HSEsol run on Mo2ReS8Sn (Pm) (remark: doubtful: it includes the strain energy of another functional's geometry) finished: total energy with respect to the Pmm2 configuration with 57% unlike-atom pairs = -8.986 meV per atom
DFT-r2SCAN run on ReS8TiV2 (Pmm2), Pmm2-type order, 0% pairs of dissimilar atoms (remark: doubtful: it includes the strain energy of another functional's geometry) finished: total energy with respect to the Pmm2 configuration with 57% unlike-atom pairs = -1.993 meV per atom